DFT results

tetragonal RuTa<sub>2</sub>O<sub>6</sub> [P4<sub>2</sub>/mnm]
functional: r2SCAN meta-GGA
formation energy: -2.52 eV per atom

trigonal Sc<sub>8</sub>GeTe<sub>12</sub> [P-3m1]
functional: r²SCAN+rVV10
formation energy: -1.25 eV per atom

SrLa3Al8 [R3m]
functional: r2SCAN meta-GGA
formation energy: -0.47 eV per atom

Zr5TlC4Sb [P-6m2]
functional: r2SCAN meta-GGA
formation energy: -0.86 eV per atom

tetragonal NaSr<sub>11</sub>B<sub>4</sub>N<sub>12</sub> [P4/mmm]
functional: r2SCAN meta-GGA
formation energy: -1.02 eV per atom

CaMoO3 [Pnma]
functional: r2SCAN meta-GGA
formation energy: -2.61 eV per atom
lab value: formation enthalpy -299.4 kcal/mol, or -2.597 eV/atom (298 K)

trigonal NaLiZr<sub>4</sub>N<sub>6</sub> [P3<sub>1</sub>12]
functional: r2SCAN meta-GGA
formation energy: -1.61 eV per atom

Ba2Al2Si2O8Te [R-3]
functional: r2SCAN meta-GGA
formation energy: -3.10 eV per atom

monoclinic NaFeAs<sub>2</sub>O<sub>7</sub> [C2]
functional: r²SCAN+U
formation energy: -1.65 eV per atom

Hf2GaAl [P4/mmm]
functional: r2SCAN meta-GGA
formation energy: -0.41 eV per atom

monoclinic Ag<sub>7</sub>V<sub>8</sub>O<sub>24</sub> [C2]
functional: r2SCAN meta-GGA
formation energy: -1.87 eV per atom

monoclinic Ir<sub>2</sub>OsAs<sub>2</sub>S<sub>4</sub> [P2<sub>1</sub>/c], without spin polarization
functional: r2SCAN meta-GGA
formation energy: -0.59 eV per atom